First-principles data

- AlCu2InO4 (P-3m1, #164), -1.6% biaxial strain in the (0001) plane: DFT (PBEsol) (remark: without LO-TO splitting) highest zone-center phonon frequency 756 cm-1
- AlCo6Ge3Si3 (P-6m2, #187), at 3 GPa: MACE-MPA-0 (machine-learned potential) volume 12.2 Å³/atom
- A-type Y2O3: rSCAN mean electron effective mass 0.80 m_e
- La2YLuO6 (Pm, #6): DFT (PBE) (remark: doubtful) lattice constant c 6.652 Å, mean distance from the Lu site to its 5 nearest neighbours 2.253 Å
- In3BP4 (P-43m): GW (G0W0@PBE) calculated smallest direct gap 1.389 eV
- tetragonal BaTiO3: revPBE calculated band gap 1.89 eV; vs expt.: band gap 3.4 eV
- TiTa2AlCo8 (P3m1): rev-vdW-DF2 net magnetic moment 0.25 μB/atom
- wurtzite MgSe (P63mc): HSEsol calculated band gap 3.52 eV; vs expt.: MgSe (zinc blende, F-43m): band gap 4.05 eV (300 K)
- Ti3Sb (Pm-3n): LAK density of states within about 0.2 eV of the Fermi level 1.557 states/eV per atom
- Sc2Ge2Te5 (P-3m1, #164), +6.75% shear strain between [1-100] and [0001]: LDA (VWN) calculated band gap 0.60 eV
- TaWMo2N4 (P3m1, #156): PET-MAD-S 1.6 (machine-learned potential) shear modulus (Hill average) 61.48 GPa, Young's modulus (Hill average) 170.8 GPa, elastic constant C11 311.5 GPa, elastic constant C12 183.4 GPa, elastic constant C13 208.3 GPa, elastic constant C33 581.4 GPa
- B3NPAs (Cm, #8): DFT (PBEsol) shortest distance from As to its first shell of neighbours 1.921 Å, longest distance from As to its first shell of neighbours 2.084 Å
- LaV6Sn5 (R-3m, #166): DFT (PBE) largest spin moment on one atom 0.000 μB
- In6PAs5 (Pm), +4.5% shear strain between [001] and [100]: DFT (r2SCAN) energy relative to the unstrained cell 4.437 meV/atom, shear stress 1.122 GPa
- Sn3Ge3Si4 (Imm2): GFN1-xTB (tight binding) volume 25.6 Å³/atom
- GeBi2Te4, sheet, -1% uniaxial strain along a shortest lattice vector: PET-OMAD-S (machine-learned potential) energy relative to the unstrained cell 0.402 meV/atom, uniaxial stress, positive in tension -0.598 N/m